- zircon-type ZrSiO₄, missing O atom, charge +1, spin 1/2, about Cs symmetry, nucleus: Zr with 7 O at 2.03 to 2.27 Å, 3.78 Å from the atom with the most spin: HSE06 (remark: this charge is never the stable one; the isotropic part is numerically unsure by about 3 MHz; the isotropic part lacks core polarization) A(⁹¹Zr) principal value (smallest in magnitude) -4.93 MHz, A(⁹¹Zr) principal value (middle in magnitude) -6.57 MHz, largest-magnitude principal value of the ⁹¹Zr hyperfine tensor -18.0 MHz